DFT results

formula  case  method  remark  result
amorphous Si3N4 film surface with NH2 and NH site densities of 4.3 and 4.3 nm⁻², respectively  reaction Si(NCO)4 → SiC4N4O4* (in which the surface's Si-N bond parts), cell footprint 1.16 nm²  rev-vdW-DF2//r²SCAN+rVV10  not checked against measurements; its edge-sharing tetrahedra may be unusually reactive; one patch of a glass that a learned potential made; the reference surface relaxed to a lower form; the slab has a lower form; the surface rearranged as it relaxed  reaction energy from the separated reactants to the adsorbed products -1.71 eV
clean (0001) surface of ruthenium  reaction Co(CO)3(NO) → Co(CO)2(NO)* + CO*, cell footprint 1.01 nm²  RPBE//r²SCAN+rVV10  not checked against measurements  E(adsorbed products) − E(separated reactants), with the surface annealed -1.80 eV